Calculated properties

strontium tin telluride (Sr5SnTe6) (C2/m)
functional: r2SCAN+rVV10
rms displacement along one axis at 298 K (Sr): 0.112 Å
rms displacement along one axis at 298 K (Sn): 0.134 Å
rms displacement along one axis at 298 K (Te): 0.109 Å

ZrSi2O6 (C2/c), temp. 300 K
functional: r2SCAN meta-GGA
frequency below which heat is carried (50%): 74 cm-1
frequency below which heat is carried (90%): 269 cm-1

AgOCN (P21/m), electrons
functional: HSE06 + spin-orbit coupling
Seebeck coefficient at 900 K (doping 1e+18 per cm³): -759 μV/K
Seebeck coefficient at 900 K (doping 1e+19 per cm³): -561 μV/K
Seebeck coefficient at 900 K (doping 1e+20 per cm³): -365 μV/K
Seebeck coefficient at 900 K (doping 1e+21 per cm³): -183 μV/K

YBiSe3 (P21/m), holes
functional: r2SCAN + spin-orbit coupling
remark: The undoped crystal's own electrons and holes change the coefficient by 10 μV/K or more up to 10¹⁸ per cm³ at 900 K, and the second set's often at heavier doping and lower temperature too. Those values hang on the gap, and on giving electrons and holes the same relaxation time. r2SCAN usually makes a gap too narrow. HSE06 gives these bands a gap of 1.04 eV
Seebeck coefficient at 300 K (doping 1e+18 per cm³): 484 μV/K
Seebeck coefficient at 300 K (doping 1e+19 per cm³): 287 μV/K
Seebeck coefficient at 300 K (doping 1e+20 per cm³): 106 μV/K
Seebeck coefficient at 300 K (doping 1e+21 per cm³): 43 μV/K

BeZnGe2As4 (I-4)
functional: r2SCAN + spin-orbit coupling
remark: The undoped crystal's own electrons and holes change the coefficient by 10 μV/K or more up to 10¹⁸ per cm³ at 900 K, and the second set's often at heavier doping and lower temperature too. Those values hang on the gap, and on giving electrons and holes the same relaxation time. r2SCAN usually makes a gap too narrow. HSE06 gives these bands a gap of 1.20 eV
undoped conductivity over relaxation time (600 K): 0.0016 ×10¹⁸ per Ω m s
undoped conductivity over relaxation time (900 K): 0.048 ×10¹⁸ per Ω m s

CdAl4Sb4S (R3m), holes
functional: HSE06 + spin-orbit coupling
highest power factor over relaxation time (with a coefficient of at least 100 microvolt per K, 300 K): 2.6 ×10¹⁰ W/(m K² s)
highest power factor over relaxation time (with a coefficient of at least 100 microvolt per K, 600 K): 4.9 ×10¹⁰ W/(m K² s)
highest power factor over relaxation time (with a coefficient of at least 100 microvolt per K, 900 K): 17 ×10¹⁰ W/(m K² s)

AgCu2SbS4 (I-42m)
functional: r2SCAN meta-GGA
mean linear thermal expansion at 300 K: 10.6 ppm/K
mean linear thermal expansion from 300 to 1000 K: 11.6 ppm/K
fully quasi harmonic thermal expansion at 300 K: 11.3 ppm/K
electrons part of thermal expansion: 0.1 ppm/K
mean Gruneisen parameter at 300 K: 1.17
thermal pressure at 300 K: 2.2 MPa/K

lithium tellurate (P4122)
functional: r2SCAN meta-GGA
vibrational free energy (50 K): 76 meV/atom
vibrational free energy (100 K): 75 meV/atom
vibrational free energy (200 K): 68 meV/atom
vibrational free energy (298 K): 55 meV/atom
vibrational free energy (600 K): -19 meV/atom
vibrational free energy (1000 K): -172 meV/atom

MgAlCrO4 spinel (Imma), temp. 600 K
functional: r2SCAN+U
lattice thermal conductivity within one 100 nm grain (a): 11 W/(m K)
lattice thermal conductivity within one 100 nm grain (b): 11 W/(m K)
lattice thermal conductivity within one 100 nm grain (c): 11 W/(m K)

cesium iron fluoride (Cs3Fe2F9) (P63/mmc)
functional: r2SCAN+U and HSE06
electronic permittivity: 2.28
ionic permittivity: 4.51
refractive index: 1.51
birefringence: 0.010
reflectance below the gap: 0.041
electronic polarisability: 18.3 Å³ per formula unit

SrBiSbO6 (P-31c)
functional: r2SCAN meta-GGA
rms displacement at 298 K (Sr, c): 0.079 Å
rms displacement at 298 K (Sr, perpendicular to c): 0.096 Å
rms displacement at 298 K (Bi, c): 0.087 Å
rms displacement at 298 K (Bi, perpendicular to c): 0.065 Å
rms displacement at 298 K (Sb, c): 0.084 Å
rms displacement at 298 K (Sb, perpendicular to c): 0.065 Å

copper iron vanadium oxide (Cu3Fe4V6O24) (P1)
functional: r2SCAN+U and HSE06
largest shear thickness coupling k2: 0.9 %
largest clamped film e31f: 0.37 C/m²
largest harvesting figure: 0.84 GPa

KLuS2 (R-3m)
functional: r2SCAN meta-GGA
mean on site force constant (K): 41 N/m
mean on site force constant (Lu): 136 N/m
mean on site force constant (S): 104 N/m

selenium(IV) oxide (P212121), n-type carriers
functional: r2SCAN + spin-orbit coupling
Seebeck coefficient at 300 K (doping 1e+18 per cm³): -663 μV/K
Seebeck coefficient at 300 K (doping 1e+19 per cm³): -466 μV/K
Seebeck coefficient at 300 K (doping 1e+20 per cm³): -274 μV/K
Seebeck coefficient at 300 K (doping 1e+21 per cm³): -114 μV/K

scandium iridium carbide (Sc3IrC4) (Immm)
functional: r2SCAN + spin-orbit coupling
remark: The undoped crystal's own electrons and holes change the coefficient by 10 μV/K or more up to 10²¹ per cm³ at 300 K, up to 10²¹ at 600 K and up to 10²¹ at 900 K, and the second set's often at heavier doping and lower temperature too. Those values hang on the overlap, and on giving electrons and holes the same relaxation time. r2SCAN can close a real gap
undoped carriers of each sign (300 K): 3.9e+21 per cm³
undoped carriers of each sign (600 K): 4e+21 per cm³
undoped carriers of each sign (900 K): 4.1e+21 per cm³

potassium selenide (KSe3) (C2)
functional: r2SCAN + spin-orbit coupling
remark: The undoped crystal's own electrons and holes change the coefficient by 10 μV/K or more up to 10¹⁸ per cm³ at 600 K and up to 10¹⁹ at 900 K, and the second set's often at heavier doping and lower temperature too. Those values, of which some even have their sign reversed, hang on the gap, and on giving electrons and holes the same relaxation time. r2SCAN usually makes a gap too narrow. HSE06 gives these bands a gap of 1.12 eV
undoped carriers of each sign (300 K): 9.1e+13 per cm³
undoped carriers of each sign (600 K): 1.7e+17 per cm³
undoped carriers of each sign (900 K): 3e+18 per cm³

BaGe2As2 (P42mc), n-type carriers
functional: HSE06 + spin-orbit coupling
highest power factor over relaxation time (with a coefficient of at least 100 microvolt per K, 300 K): 10 ×10¹⁰ W/(m K² s)

La4Cu4O4SeS3 (P4mm)
functional: r2SCAN meta-GGA
largest Pockels coefficient: 0.43 pm/V
largest n3r: 6.86 pm/V
largest n3r over the permittivity along the field: 0.36 pm/V

Cu2Te2Se5 (C2/m)
functional: r2SCAN+rVV10
remark: has imaginary modes; without LO-TO splitting
highest zone-center phonon frequency: 221 cm-1

YAg2SbS4 (P2/m), n-type carriers
functional: r2SCAN + spin-orbit coupling
remark: The undoped crystal's own electrons and holes change the coefficient by 10 μV/K or more up to 10¹⁸ per cm³ at 600 K and up to 10¹⁹ at 900 K, and the second set's often at heavier doping and lower temperature too. Those values hang on the gap, and on giving electrons and holes the same relaxation time. r2SCAN usually makes a gap too narrow. HSE06 gives these bands a gap of 0.79 eV
Seebeck coefficient at 300 K (doping 1e+18 per cm³): -403 μV/K
Seebeck coefficient at 300 K (doping 1e+19 per cm³): -217 μV/K
Seebeck coefficient at 300 K (doping 1e+20 per cm³): -85 μV/K
Seebeck coefficient at 300 K (doping 1e+21 per cm³): -39 μV/K

cadmium zinc telluride (CdZnTe2) (P-4m2)
functional: r2SCAN meta-GGA
mean static permittivity: 10.5
mean polar phonon: 23 meV
mean phonon: 14 meV

wurtzite-stannite Li2CdGeS4
functional: r2SCAN meta-GGA
electronic permittivity: 4.54
ionic permittivity: 2.91
refractive index: 2.13
birefringence: 0.117
reflectance below the gap: 0.131
electronic polarisability: 22.1 Å³ per formula unit

KBa4Sb3O (I4/mcm), temp. 600 K
functional: r2SCAN+rVV10
frequency below which heat is carried in 100 nm grains (50%): 32 cm-1
frequency below which heat is carried in 100 nm grains (90%): 101 cm-1

Cd2Sn2Sb3As (C2), n-type carriers
functional: HSE06 + spin-orbit coupling
Seebeck coefficient at 900 K (doping 1e+18 per cm³): -84 μV/K
Seebeck coefficient at 900 K (doping 1e+19 per cm³): -121 μV/K